DFT results

At the DFT-r2SCAN level, skutterudite Sn3Ir2Se3 shows a n(Sn 5s) per atom summed over filled states of 1.5, an occupied Sn 5s band center relative to the valence band maximum of -7.43 eV, a n(Sn 5p) per atom summed over filled states of 2.2, an occupied Sn 5p band center relative to the valence band maximum of -3.67 eV, a n(Ir 5d) per atom summed over filled states of 8.0 and an occupied Ir 5d band center relative to the valence band maximum of -2.90 eV.

At the DFT-r2SCAN level, La2IrCuSn4 (Amm2) shows an unscreened Drude plasma energy of 3.26 eV, a minimum principal-axis bare plasma energy ħω_p,min of 2.16 eV, a ħω of the lowest plasmon of 13.47 eV, an α_s (opaque sample) of 46 %, a T_vis of a 10 nm film of 28 % and a width of the photon-energy range with hyperbolic dispersion of 0.00 eV.